short-circuited metal-ferroelectric-metal capacitor with (001)-oriented Pca21 Hf0.5Zr0.5O2 and RuAl(110) electrodes, 8 cation planes thick, ordered alloy, CsCl-type RuAl strained to fit the film, abrupt single-domain model, polarization counted from cubic fluorite, with 1/2 H added for each outermost cation at its top interface, polarized away from the top interface, planes counted from the interface that the polarization points away from; r²SCAN+rVV10 (remark: not checked against measurements); average cation Bader charge in cation layer 7: 2.66 e; average cation Bader charge in cation layer 8: 2.34 e
a shorted capacitor of wurtzite ZnO (0001) between RuAl(110) electrodes, 8 cation planes thick, CsCl-type RuAl strained to fit the film, abrupt single-domain model, planes counted from the interface that the polarization points away from; r²SCAN+rVV10 (remark: not checked against measurements; the electrode is strained by up to 6.2%; an electrode reconstructed); average cation Bader charge in cation layer 7: 1.26 e; average cation Bader charge in cation layer 8: 0.97 e